First-principles data

We ran DFT-r2SCAN on an O atom (bonded to 2 In and 2 Zn; 2.70 Å from the defect) at an O vacancy (charge 0; the missing O was bonded to 3 In and 1 Zn; nearest metals Zn at 1.6 Å, In at 1.6 Å, In at 2.3 Å, In at 2.5 Å and Ga at 3.6 Å) in amorphous InGaZnO₄ (remark: not checked against measurements; a learned potential made the glass; with the core hole its sign may differ) and found that its initial-state O 1s binding-energy shift (relative to its element's mean in the defect-free film) is 0.54 eV and its initial-state O 1s binding-energy shift (relative to the same atom without the defect) is 0.18 eV. We ran DFT-r2SCAN on an O atom (bonded to 2 In, 1 Ga and 1 Zn; 3.88 Å from the defect) at an O vacancy holding one H (charge +1; as H on metal; the missing O was bonded to 4 In; nearest metals In at 2.0 Å, In at 2.3 Å, In at 2.4 Å, In at 2.4 Å and In at 3.4 Å) in amorphous In-Ga-Zn-O (In:Ga:Zn = 3:1:2) (remark: not checked against measurements; a learned potential made the glass; the structure isn't a minimum in HSE06; includes a lasting rearrangement of the glass; without the cell's charged background, about 0.2 eV higher per unit of positive charge; with the core hole its sign may differ) and found that its initial-state O 1s binding-energy shift (relative to its element's mean in the defect-free film) is 0.15 eV and its initial-state O 1s binding-energy shift (relative to the same atom without the defect) is 0.08 eV. We ran DFT-r2SCAN on an O atom (bonded to 1 In, 1 Ga and 1 Zn; 2.26 Å from the defect) at an O vacancy (charge +2; the missing O was bonded to 1 In and 3 Ga; nearest metals Ga at 2.2 Å, In at 2.3 Å, Ga at 2.5 Å, Ga at 2.6 Å and Ga at 3.0 Å) in amorphous In-Ga-Zn-O (In:Ga:Zn = 1:3:2) (remark: not checked against measurements; a learned potential made the glass; without the cell's charged background, about 0.2 eV higher per unit of positive charge; with the core hole its sign may differ) and found that its initial-state O 1s binding-energy shift (relative to its element's mean in the defect-free film) is -0.03 eV and its initial-state O 1s binding-energy shift (relative to the same atom without the defect) is 0.23 eV. We ran DFT-r2SCAN on an O atom (bonded to 1 Ga and 3 Zn; 3.80 Å from the defect) at an O vacancy holding two H (charge 0; as two H on metals; the missing O was bonded to 2 Ga and 1 Zn; nearest metals Ga at 1.8 Å, Zn at 2.0 Å, Zn at 2.5 Å, Zn at 2.6 Å and Zn at 3.5 Å) in a-GaZnO (Ga:Zn = 1:2) (remark: not checked against measurements; a learned potential made the glass; includes a lasting rearrangement of the glass; with the core hole its sign may differ) and found that its initial-state O 1s binding-energy shift (relative to its element's mean in the defect-free film) is 0.11 eV and its initial-state O 1s binding-energy shift (relative to the same atom without the defect) is -0.13 eV. When an O atom (bonded to 1 In and 3 Zn; 2.77 Å from the defect) at interstitial H (charge -1; as a hydroxyl; nearest metals Zn at 2.5 Å, Zn at 2.6 Å, In at 2.7 Å, In at 2.8 Å and Zn at 2.9 Å) in amorphous In-Ga-Zn-O (In:Ga:Zn = 1:1:4) is calculated with DFT-r2SCAN (remark: not checked against measurements; a learned potential made the glass; it may ionize in a larger cell; metals trap two of the electrons, and in HSE06 such forms are almost never as stable as charge +1; without the cell's charged background, about 0.2 eV higher per unit of positive charge; with the core hole its sign may differ), the initial-state O 1s binding-energy shift (relative to its element's mean in the defect-free film) is -0.17 eV and the initial-state O 1s binding-energy shift (relative to the same atom without the defect) is 0.07 eV. We ran DFT-r2SCAN on an O atom (neighbours Ga at 1.86 Å (which has 4 O), Ga at 1.90 Å (4 O), In at 2.19 Å (5 O); 2.61 Å from the defect) at interstitial H (charge -1; as H on metal; nearest metals Zn at 1.7 Å, Ga at 1.7 Å, Zn at 2.3 Å, Zn at 2.7 Å and Ga at 3.1 Å) in amorphous In-Ga-Zn-O (In:Ga:Zn = 4:1:1) (remark: not checked against measurements; a learned potential made the glass; usually not the lowest form at this charge; without the cell's charged background, about 0.2 eV higher per unit of positive charge; with the core hole its sign may differ) and found that its initial-state O 1s binding-energy shift (relative to its element's mean in the defect-free film) is 0.14 eV and its initial-state O 1s binding-energy shift (relative to the same atom without the defect) is -0.42 eV. We ran DFT-r2SCAN on an O atom (bonded to 2 In and 1 Zn; 3.16 Å from the defect) at an O vacancy holding one H (charge +1; as H on metal; the missing O was bonded to 3 In; nearest metals In at 1.8 Å, In at 2.1 Å, In at 3.5 Å, In at 3.6 Å and In at 3.6 Å) in a-InZnO (In:Zn = 2:1) (remark: not checked against measurements; a learned potential made the glass; includes a lasting rearrangement of the glass; without the cell's charged background, about 0.2 eV higher per unit of positive charge; with the core hole its sign may differ) and found that its initial-state O 1s binding-energy shift (relative to its element's mean in the defect-free film) is 0.11 eV and its initial-state O 1s binding-energy shift (relative to the same atom without the defect) is -0.01 eV. We ran DFT-r2SCAN on an O atom (bonded to 2 In and 2 Zn; 3.50 Å from the defect) at an O vacancy (charge +2; the missing O was bonded to 2 In and 2 Zn; nearest metals Zn at 2.3 Å, In at 2.4 Å, Zn at 2.5 Å, In at 2.6 Å and Zn at 3.0 Å) in amorphous In-Ga-Zn-O (In:Ga:Zn = 5:1:6) (remark: not checked against measurements; a learned potential made the glass; without the cell's charged background, about 0.2 eV higher per unit of positive charge; with the core hole its sign may differ) and found that its initial-state O 1s binding-energy shift (relative to its element's mean in the defect-free film) is 0.37 eV and its initial-state O 1s binding-energy shift (relative to the same atom without the defect) is 0.21 eV. We ran DFT-r2SCAN on an O atom (bonded to 2 In and 2 Zn; 3.09 Å from the defect) at an O vacancy holding one H (charge -1; as H on metal; the missing O was bonded to 1 In and 3 Zn; nearest metals In at 1.4 Å, Zn at 1.8 Å, Zn at 2.1 Å, Zn at 2.7 Å and Zn at 3.3 Å) in amorphous In-Zn oxide (In:Zn = 1:3) (remark: not checked against measurements; a learned potential made the glass; it may ionize in a larger cell; metals trap two of the electrons, and in HSE06 such forms are almost never as stable as charge +1; without the cell's charged background, about 0.2 eV higher per unit of positive charge; with the core hole its sign may differ) and found that its initial-state O 1s binding-energy shift (relative to its element's mean in the defect-free film) is 0.33 eV and its initial-state O 1s binding-energy shift (relative to the same atom without the defect) is 0.01 eV. When an O atom (bonded to 1 In, 1 Ga and 1 Zn; to 1 In, 1 Ga and 2 Zn without the defect; 3.92 Å from the defect) at an O vacancy holding two H (charge 0; as two H on metals; the missing O was bonded to 1 In, 2 Ga and 1 Zn; nearest metals Ga at 1.8 Å, Ga at 2.1 Å, In at 2.1 Å, Zn at 2.6 Å and Zn at 3.6 Å) in amorphous In-Ga-Zn-O (In:Ga:Zn = 1:2:1) is calculated with DFT-r2SCAN (remark: not checked against measurements; a learned potential made the glass; with the core hole its sign may differ), the initial-state O 1s binding-energy shift (relative to its element's mean in the defect-free film) is -0.19 eV and the initial-state O 1s binding-energy shift (relative to the same atom without the defect) is -0.20 eV. When an O atom (bonded to 2 In and 1 Ga; to 3 In and 1 Ga without the defect; 1.78 Å from the defect) at interstitial H (charge +1; as a hydroxyl; nearest metals In at 2.7 Å, In at 2.7 Å, In at 2.7 Å, Ga at 3.0 Å and In at 3.3 Å) in amorphous In-Ga oxide (In:Ga = 1:1) is calculated with DFT-r2SCAN (remark: not checked against measurements; a learned potential made the glass; without the cell's charged background, about 0.2 eV higher per unit of positive charge; with the core hole its sign may differ), the initial-state O 1s binding-energy shift (relative to its element's mean in the defect-free film) is 0.18 eV and the initial-state O 1s binding-energy shift (relative to the same atom without the defect) is -0.09 eV. When an O atom (bonded to 1 In, 1 Ga and 1 Zn; 1.85 Å from the defect) at interstitial H (charge -1; as a hydroxyl; nearest metals Ga at 2.4 Å, In at 2.7 Å, In at 2.8 Å, Zn at 3.0 Å and In at 3.0 Å) in amorphous In-Ga-Zn-O (In:Ga:Zn = 1:1:2) is calculated with DFT-r2SCAN (remark: not checked against measurements; a learned potential made the glass; it may ionize in a larger cell; metals trap two of the electrons, and in HSE06 such forms are almost never as stable as charge +1; includes a lasting rearrangement of the glass; without the cell's charged background, about 0.2 eV higher per unit of positive charge; with the core hole its sign may differ), the initial-state O 1s binding-energy shift (relative to its element's mean in the defect-free film) is 0.03 eV and the initial-state O 1s binding-energy shift (relative to the same atom without the defect) is 0.24 eV. We ran DFT-r2SCAN on an O atom (of a hydroxyl; neighbours In at 2.13 Å (which has 6 O), In at 2.15 Å (4 O), In at 2.31 Å (5 O); H at 0.992 Å; 0.99 Å from the defect) at interstitial H (charge -1; as a hydroxyl; nearest metals Ga at 2.4 Å, In at 2.4 Å, In at 2.7 Å, Ga at 2.9 Å and In at 2.9 Å) in amorphous In-Ga-Zn-O (In:Ga:Zn = 5:1:3) (remark: not checked against measurements; a learned potential made the glass; the structure isn't a minimum in HSE06; metals trap two of the electrons, and in HSE06 such forms are almost never as stable as charge +1; includes a lasting rearrangement of the glass; without the cell's charged background, about 0.2 eV higher per unit of positive charge; with the core hole its sign may differ) and found that its initial-state O 1s binding-energy shift (relative to its element's mean in the defect-free film) is 0.93 eV and its initial-state O 1s binding-energy shift (relative to the same atom without the defect) is 1.53 eV. We ran DFT-r2SCAN on an O atom (of a hydroxyl; neighbours Ga at 1.89 Å (which has 4 O), Zn at 2.17 Å (5 O), In at 2.19 Å (5 O); H at 1.012 Å; 1.01 Å from the defect) at interstitial H (charge +1; as a hydroxyl; nearest metals Ga at 2.5 Å, In at 2.6 Å, In at 2.6 Å, Zn at 2.8 Å and In at 2.9 Å) in amorphous In-Ga-Zn-O (In:Ga:Zn = 2:1:1) (remark: not checked against measurements; a learned potential made the glass; without the cell's charged background, about 0.2 eV higher per unit of positive charge; with the core hole its sign may differ) and found that its initial-state O 1s binding-energy shift (relative to its element's mean in the defect-free film) is 0.95 eV and its initial-state O 1s binding-energy shift (relative to the same atom without the defect) is 1.12 eV. We ran DFT-r2SCAN on an O atom (bonded to 3 In; to 3 In and 1 Zn without the defect; 2.50 Å from the defect) at an O vacancy holding two H (charge +2; as one H on metal and a hydroxyl; the missing O was bonded to 1 In, 1 Ga and 2 Zn; nearest metals Ga at 1.8 Å, Zn at 2.1 Å, In at 2.5 Å, Zn at 2.9 Å and Zn at 3.5 Å) in amorphous In-Ga-Zn-O (In:Ga:Zn = 4:2:3) (remark: not checked against measurements; a learned potential made the glass; without the cell's charged background, about 0.2 eV higher per unit of positive charge; with the core hole its sign may differ) and found that its initial-state O 1s binding-energy shift (relative to its element's mean in the defect-free film) is 0.13 eV and its initial-state O 1s binding-energy shift (relative to the same atom without the defect) is 0.10 eV.